Calculated properties

Q: What does rev-vdW-DF2 give for hexagonal ordered InSe0.5S0.5 in No. 187 ((0001) biaxial strain, ε = +1%) (remark: doubtful: the gap is so narrow that the bands may be inverted)?
A: The mean electron mass is 0.06 electron masses.

Task: estimate the r²SCAN result for B6P5N in Cm (+4.5% shear strain between [100] and [010]).
Answer: mean electron mass 0.36 electron masses

Task: estimate the PBE+D3 result for monoclinic ordered GaTe0.375Se0.375S0.25 in No. 6.
Answer: mean electron mass 0.15 electron masses

Task: estimate the PBEsol result for In2Al2P3As in Amm2 (remark: doubtful).
Answer: mean electron mass 0.31 electron masses

Task: estimate the GLLB-SC result for tetragonal PbSiS4 in No. 82 (pressurized to 3 GPa).
Answer: mean electron mass 0.40 electron masses

Q: What does PBEsol give for TiSiC2 in P63mc (+2.25% shear strain between [1-100] and [0001])?
A: The mean electron mass is 0.36 electron masses.

Q: What does PBEsol give for monoclinic BaLaBiCl8 in No. 5 (remark: doubtful)?
A: The mean electron mass is 1.05 electron masses.

Task: estimate the PBEsol+U result for Mg3CdZn2O6 in Cm.
Answer: mean electron mass 0.27 electron masses

Q: What does PBEsol give for SnSi5C6 in P3m1?
A: The mean electron mass is 0.41 electron masses.

Task: estimate the AM05 result for hexagonal germanium dioxide in No. 181.
Answer: mean electron mass 0.39 electron masses

Q: What does WC give for tetragonal GeZrSi2O8 in No. 119?
A: The mean electron mass is 0.36 electron masses.

Task: estimate the r2SCAN+rVV10 result for 2H-YCuO2 in P63/mmc (at 3 GPa) (remark: doubtful).
Answer: mean electron mass 0.76 electron masses

Task: estimate the LDA result for tetragonal Na2HgO2 in No. 139 (biaxially strained by +2.4% in the (001) plane, cell otherwise fixed).
Answer: mean electron mass 0.63 electron masses

Q: What does LDA give for trigonal aluminum antimonate in No. 152?
A: The mean electron mass is 0.47 electron masses.

Q: What does GLLB-SC give for hexagonal ordered GaSe0.5S0.5 in No. 187?
A: The mean electron mass is 0.21 electron masses.

Q: What does LDA give for trigonal ordered W0.5Mo0.5S1.5Te0.5 in No. 156 ((0001) biaxial strain, ε = +1%)?
A: The mean electron mass is 0.40 electron masses.